At the r2SCAN+rVV10 level, the reaction O-H* + MoO2Br2 → O-MoO2Br* + HBr at a full inhibitor layer of bis(dimethylamino)dimethylsilane (bound by SiMe2(NMe2)2 + H* → SiC4H12N* + C2H7N; 2.1 per nm²), less one molecule per cell, on amorphous SiO2 with 4.1×10¹⁴ OH/cm² (1.45 nm² cell) (remark: an unconfirmed saddle; one patch of a glass that a learned potential made; the reference layer relaxed to a lower form; the slab has a lower form) shows a qB(reacting O, TS) from Bader charge analysis of -1.44 e, a qB(reacting H, TS) from Bader charge analysis of 0.36 e, a qB(reacting Mo, TS) from Bader charge analysis of 2.52 e and a qB(reacting Br, TS) from Bader charge analysis of -0.41 e. At the r2SCAN+rVV10 level, the reaction O-H* + AlMe3 → O-AlMe2* + CH4 (AlMe3 = trimethylaluminium) at a full inhibitor layer of bis(dimethylamino)dimethylsilane (bound by SiMe2(NMe2)2 + H* → SiC4H12N* + C2H7N; 1.8 per nm²), less one molecule per cell, on amorphous Al2O3 with 7.2 OH per nm² (1.11 nm² cell) (remark: one patch of a glass that a learned potential made; the slab has a lower form) shows a qB(reacting O, TS) from Bader charge analysis of -1.59 e, a qB(reacting H, TS) from Bader charge analysis of 0.44 e, a qB(reacting Al, TS) from Bader charge analysis of 2.44 e and a qB(reacting C, TS) from Bader charge analysis of -0.60 e.